Simulation summary

a-Ga-Zn-O (Ga:Zn = 2:1) containing an H_i defect, 168-atom sample no. 3; r²SCAN + transition-state theory (remark: a learned potential made the glass; not checked against measurements); proton diffusivity relative to that of the deuteron at 100 °C 1.9